{"compound": "LiAgGe", "space_group": "P63/mmc", "system": "spin-orbit: if heavy", "method": "linear response in r²SCAN", "λ_ep (r2SCAN, with any SOC correction)": 0.86}
{"compound": "Ni2CdIn", "space_group": "No. 225", "system": "spin-orbit: if heavy", "method": "linear response in r²SCAN", "λ_ep (r2SCAN, with any SOC correction)": 0.27}
{"compound": "BaCu", "space_group": "No. 194", "system": "spin-orbit: if heavy", "method": "linear response in r²SCAN", "λ_ep (r2SCAN, with any SOC correction)": 0.18}
{"compound": "Nd2MgO3", "space_group": "No. 71", "system": "spin-orbit: if heavy", "method": "linear response in r²SCAN", "λ_ep (r2SCAN, with any SOC correction)": 0.32}
{"compound": "Al3B4", "space_group": "No. 166", "system": "spin-orbit: if heavy", "method": "linear response in r²SCAN", "λ_ep (r2SCAN, with any SOC correction)": 0.49}
{"compound": "Y3NS", "space_group": "No. 12", "system": "spin-orbit: if heavy", "method": "linear response in r²SCAN", "λ_ep (r2SCAN, with any SOC correction)": 0.30}
{"compound": "ScAsS", "space_group": "No. 156", "system": "spin-orbit: if heavy", "method": "linear response in r²SCAN", "λ_ep (r2SCAN, with any SOC correction)": 0.44}
{"compound": "Sc3Nb4C3N4", "space_group": "No. 166", "system": "spin-orbit: if heavy", "method": "linear response in r²SCAN", "λ_ep (r2SCAN, with any SOC correction)": 0.93}
{"compound": "Y3AlSi5", "space_group": "No. 109", "system": "spin-orbit: if heavy", "method": "linear response in r²SCAN", "λ_ep (r2SCAN, with any SOC correction)": 0.74}